Computed values

| Crystal | Case | Theory | Remark | Isotropic ²⁹Si hyperfine coupling a [MHz] | Axial ²⁹Si hyperfine coupling b (A∥ = a + 2b) [MHz] |
|---|---|---|---|---|---|
| diamond cubic silicon | substitutional Ge adjacent to interstitial Si (Ge_{Si}–Si_{i}), charge -1, spin 1/2, about Cs symmetry, nucleus: Si with 4 Si at 2.33 to 2.35 Å, 3.99 Å from the atom with the most spin, mean of 2 alike | DD-PBE0 on HSE06 geometries | probably depends on the cell's size; sensitive to the k-mesh; the isotropic part lacks core polarization | -35.6 | -0.34 |